formula & symmetry & method & result \\
\hline
Na2NiZr(P2O7)2 & P1 & r²SCAN+U & density of states effective mass for electrons 19 m0; conduction-band effective DOS at 300 K 2.1e+21 cm⁻³; gap to the next-higher conduction band in the same spin channel 0.09 eV; hole effective mass 19 m0; effective hole mass for density of states calculations 15 m0; effective density of states in the valence band at 300 K 1.4e+21 cm⁻³ \\
TlRu(HF2)F4 & P1 & DFT-r2SCAN & density of states effective mass for electrons 29 m0; conduction-band effective DOS at 300 K 3.8e+21 cm⁻³; gap to the next-higher conduction band in the same spin channel 0.27 eV; hole effective mass 24 m0; effective hole mass for density of states calculations 15 m0; effective density of states in the valence band at 300 K 1.5e+21 cm⁻³ \\
Nb2P4O15 & P-1 & DFT-r2SCAN & density of states effective mass for electrons 5.6 m0; conduction-band effective DOS at 300 K 3.3e+20 cm⁻³; energy difference between the first and second conduction bands 0.05 eV; hole effective mass 6.0 m0; effective hole mass for density of states calculations 6.0 m0; effective density of states in the valence band at 300 K 3.7e+20 cm⁻³ \\
K2BaOsO5 & Immm & DFT-r2SCAN & density of states effective mass for electrons 1.5 m0; conduction-band effective DOS at 300 K 4.4e+19 cm⁻³; gap to the next-higher conduction band in the same spin channel 0.73 eV; hole effective mass 11 m0; effective hole mass for density of states calculations 13 m0; effective density of states in the valence band at 300 K 1.2e+21 cm⁻³ \\
K2Li2PaSe4 & C2/m & r²SCAN+rVV10 & density of states effective mass for electrons 10 m0; conduction-band effective DOS at 300 K 7.9e+20 cm⁻³; gap to the next-higher conduction band in the same spin channel 0.13 eV; effective hole mass for density of states calculations 25 m0; effective density of states in the valence band at 300 K 3.1e+21 cm⁻³; ΔE to next VB (same spin) 1.68 eV \\
PaS4I & P21/m & r²SCAN+rVV10 & density of states effective mass for electrons 9.7 m0; conduction-band effective DOS at 300 K 7.6e+20 cm⁻³; energy difference between the first and second conduction bands 0.00 eV; hole effective mass 1.5 m0; effective hole mass for density of states calculations 2.7 m0; effective density of states in the valence band at 300 K 1.1e+20 cm⁻³ \\
Ga4Te3 & Pnnm & r²SCAN+rVV10 & density of states effective mass for electrons 0.39 m0; conduction-band effective DOS at 300 K 6.1e+18 cm⁻³; energy difference between the first and second conduction bands 0.13 eV; hole effective mass 0.22 m0; effective hole mass for density of states calculations 0.38 m0; effective density of states in the valence band at 300 K 5.9e+18 cm⁻³ \\
Na2SrBiH & P4/mmm & r²SCAN+rVV10 & density of states effective mass for electrons 0.73 m0; conduction-band effective DOS at 300 K 1.6e+19 cm⁻³; energy difference between the first and second conduction bands 0.00 eV; hole effective mass 0.33 m0; effective hole mass for density of states calculations 0.81 m0; effective density of states in the valence band at 300 K 1.8e+19 cm⁻³ \\
BaAg2O2 & I4_1/amd & DFT-r2SCAN & density of states effective mass for electrons 1.4 m0; conduction-band effective DOS at 300 K 4e+19 cm⁻³; energy difference between the first and second conduction bands 0.35 eV; hole effective mass 1.6 m0; effective hole mass for density of states calculations 2.6 m0; effective density of states in the valence band at 300 K 1.1e+20 cm⁻³ \\
FeZr6Cl14 & Cmce & r²SCAN+rVV10 & density of states effective mass for electrons 13 m0; conduction-band effective DOS at 300 K 1.2e+21 cm⁻³; energy difference between the first and second conduction bands 0.00 eV; hole effective mass 2.7 m0; effective hole mass for density of states calculations 3.1 m0; effective density of states in the valence band at 300 K 1.3e+20 cm⁻³ \\
FeV5(PO4)6 & P1 & r²SCAN+U & density of states effective mass for electrons 18 m0; conduction-band effective DOS at 300 K 1.9e+21 cm⁻³; gap to the next-higher conduction band in the same spin channel 0.84 eV; opposite-spin CB edge relative to the overall CB minimum 0.04 eV; hole effective mass 27 m0; effective hole mass for density of states calculations 12 m0 \\
BaZnNpO5 & C2/c & DFT-r2SCAN & density of states effective mass for electrons 3.9 m0; conduction-band effective DOS at 300 K 1.9e+20 cm⁻³; gap to the next-higher conduction band in the same spin channel 0.03 eV; effective hole mass for density of states calculations 41 m0; effective density of states in the valence band at 300 K 6.7e+21 cm⁻³; ΔE to next VB (same spin) 0.31 eV \\
ZnMnTeSe & R3m & r²SCAN+rVV10 & density of states effective mass for electrons 3.2 m0; conduction-band effective DOS at 300 K 1.4e+20 cm⁻³; gap to the next-higher conduction band in the same spin channel 0.14 eV; hole effective mass 0.60 m0; effective hole mass for density of states calculations 1.1 m0; effective density of states in the valence band at 300 K 2.7e+19 cm⁻³ \\
Ag5SbS4 & Immm & DFT-r2SCAN & density of states effective mass for electrons 1.1 m0; conduction-band effective DOS at 300 K 3e+19 cm⁻³; energy difference between the first and second conduction bands 0.95 eV; hole effective mass 0.28 m0; effective hole mass for density of states calculations 1.4 m0; effective density of states in the valence band at 300 K 4e+19 cm⁻³ \\
Sr3La4O9 & Cc & DFT-r2SCAN & density of states effective mass for electrons 2.5 m0; conduction-band effective DOS at 300 K 1e+20 cm⁻³; energy difference between the first and second conduction bands 0.01 eV; hole effective mass 3.8 m0; effective hole mass for density of states calculations 5.8 m0; effective density of states in the valence band at 300 K 3.5e+20 cm⁻³ \\
C13H22SSi2 & P-1 & r²SCAN+rVV10 & density of states effective mass for electrons 3.9 m0; conduction-band effective DOS at 300 K 1.9e+20 cm⁻³; energy difference between the first and second conduction bands 0.22 eV; hole effective mass 9.4 m0; effective hole mass for density of states calculations 8.4 m0; effective density of states in the valence band at 300 K 6.1e+20 cm⁻³ \\
BiTaO4 & Cm & DFT-r2SCAN & density of states effective mass for electrons 1.6 m0; conduction-band effective DOS at 300 K 5.1e+19 cm⁻³; energy difference between the first and second conduction bands 0.00 eV; hole effective mass 2.0 m0; effective hole mass for density of states calculations 3.1 m0; effective density of states in the valence band at 300 K 1.4e+20 cm⁻³ \\
Rb2OsO2F4 & C2/m & DFT-r2SCAN & density of states effective mass for electrons 11 m0; conduction-band effective DOS at 300 K 9.2e+20 cm⁻³; energy difference between the first and second conduction bands 0.07 eV; hole effective mass 16 m0; effective hole mass for density of states calculations 26 m0; effective density of states in the valence band at 300 K 3.4e+21 cm⁻³ \\
Ca4MgS5 & Immm & DFT-r2SCAN & density of states effective mass for electrons 1.1 m0; conduction-band effective DOS at 300 K 3e+19 cm⁻³; energy difference between the first and second conduction bands 0.03 eV; hole effective mass 0.93 m0; effective hole mass for density of states calculations 1.2 m0; effective density of states in the valence band at 300 K 3.4e+19 cm⁻³ \\
Cs3Ba2NpSe6 & C2/m & r²SCAN+rVV10 & density of states effective mass for electrons 5.2 m0; conduction-band effective DOS at 300 K 3e+20 cm⁻³; gap to the next-higher conduction band in the same spin channel 0.00 eV; hole effective mass 6.8 m0; effective hole mass for density of states calculations 7.4 m0; effective density of states in the valence band at 300 K 5.1e+20 cm⁻³ \\
PbInVCl6 & P312 & r²SCAN+U+rVV10 & density of states effective mass for electrons 5.5 m0; conduction-band effective DOS at 300 K 3.3e+20 cm⁻³; gap to the next-higher conduction band in the same spin channel 1.20 eV; opposite-spin CB edge relative to the overall CB minimum 1.28 eV; hole effective mass 1.8 m0; effective hole mass for density of states calculations 2.9 m0 \\
Y2Ag2TeSe3 & Cm & r²SCAN+rVV10 & density of states effective mass for electrons 0.50 m0; conduction-band effective DOS at 300 K 8.8e+18 cm⁻³; energy difference between the first and second conduction bands 0.32 eV; hole effective mass 0.49 m0; effective hole mass for density of states calculations 0.47 m0; effective density of states in the valence band at 300 K 8.1e+18 cm⁻³ \\
YMgFe2O6 & P1 & r²SCAN+U & density of states effective mass for electrons 2.4 m0; conduction-band effective DOS at 300 K 9.4e+19 cm⁻³; gap to the next-higher conduction band in the same spin channel 1.41 eV; opposite-spin CB edge relative to the overall CB minimum 0.02 eV; hole effective mass 1.8 m0; effective hole mass for density of states calculations 2.6 m0 \\
Mg3HgSe4 & P-43m & r²SCAN+rVV10 & density of states effective mass for electrons 0.17 m0; conduction-band effective DOS at 300 K 1.8e+18 cm⁻³; energy difference between the first and second conduction bands 1.83 eV; hole effective mass 1.1 m0; effective hole mass for density of states calculations 4.2 m0; effective density of states in the valence band at 300 K 2.2e+20 cm⁻³ \\
Pb6Sb2O13 & Imm2 & DFT-r2SCAN & density of states effective mass for electrons 0.39 m0; conduction-band effective DOS at 300 K 6.1e+18 cm⁻³; energy difference between the first and second conduction bands 0.77 eV; hole effective mass 4.1 m0; effective hole mass for density of states calculations 9.3 m0; effective density of states in the valence band at 300 K 7.1e+20 cm⁻³ \\
Sr2CaPN & P4/mmm & DFT-r2SCAN & density of states effective mass for electrons 0.26 m0; conduction-band effective DOS at 300 K 3.3e+18 cm⁻³; energy difference between the first and second conduction bands 0.25 eV; hole effective mass 0.47 m0; effective hole mass for density of states calculations 0.71 m0; effective density of states in the valence band at 300 K 1.5e+19 cm⁻³ \\
Rb3TaPo2S2 & Fmm2 & r²SCAN+rVV10 & density of states effective mass for electrons 1.3 m0; conduction-band effective DOS at 300 K 3.5e+19 cm⁻³; energy difference between the first and second conduction bands 0.19 eV; hole effective mass 0.91 m0; effective hole mass for density of states calculations 2.2 m0; effective density of states in the valence band at 300 K 8.2e+19 cm⁻³ \\
TlPO3 & P-42_1c & DFT-r2SCAN & density of states effective mass for electrons 1.6 m0; conduction-band effective DOS at 300 K 5e+19 cm⁻³; energy difference between the first and second conduction bands 0.12 eV; hole effective mass 1.6 m0; effective hole mass for density of states calculations 1.6 m0; effective density of states in the valence band at 300 K 5.1e+19 cm⁻³ \\
NaSr2CmTi4O12 & P-42m & DFT-r2SCAN & density of states effective mass for electrons 0.65 m0; conduction-band effective DOS at 300 K 1.3e+19 cm⁻³; gap to the next-higher conduction band in the same spin channel 0.21 eV; opposite-spin CB edge relative to the overall CB minimum 0.11 eV; hole effective mass 3.0 m0; effective hole mass for density of states calculations 3.8 m0 \\
Ni2Te3O8 & C2/c & r²SCAN+U & density of states effective mass for electrons 4.7 m0; conduction-band effective DOS at 300 K 2.6e+20 cm⁻³; gap to the next-higher conduction band in the same spin channel 0.00 eV; hole effective mass 4.6 m0; effective hole mass for density of states calculations 3.7 m0; effective density of states in the valence band at 300 K 1.8e+20 cm⁻³ \\
Rb2Pd3Se4 & Fddd & r²SCAN+rVV10 & density of states effective mass for electrons 2.8 m0; conduction-band effective DOS at 300 K 1.2e+20 cm⁻³; energy difference between the first and second conduction bands 0.22 eV; hole effective mass 1.9 m0; effective hole mass for density of states calculations 3.4 m0; effective density of states in the valence band at 300 K 1.5e+20 cm⁻³ \\
KCrSeS & R3m & DFT-r2SCAN & density of states effective mass for electrons 1.2 m0; conduction-band effective DOS at 300 K 3.5e+19 cm⁻³; gap to the next-higher conduction band in the same spin channel 0.69 eV; opposite-spin CB edge relative to the overall CB minimum 0.52 eV; hole effective mass 3.2 m0; effective hole mass for density of states calculations 4.0 m0 \\